Simulation summary

A Ta interstitial defect in α-Al2O3 (q = +3) was studied in r²SCAN (remark: such values missed their lab check, which had only other elements), where its initial-state Al 2p binding-energy shift from the perfect crystal (one atom 1.3 Å from the defect's centre) equals 1.60 eV, its initial-state Al 2p binding-energy shift from the perfect crystal (mean over 3 atoms 3.1 Å from the defect's centre) equals 1.17 eV, its initial-state Al 2p binding-energy shift from the perfect crystal (one atom 3.6 Å from the defect's centre) equals 1.25 eV and its initial-state Al 2p binding-energy shift from the perfect crystal (one atom 3.7 Å from the defect's centre) equals 0.08 eV.